Computed values

According to HSE06, CoIn<sub>2</sub> in Fm-3m has a Poisson's ratio (Hill average) of 0.296, a longitudinal speed of sound in a polycrystal of 4.334 km/s, a transverse speed of sound in a polycrystal of 2.335 km/s and an elastic Debye temperature of 289.6 K.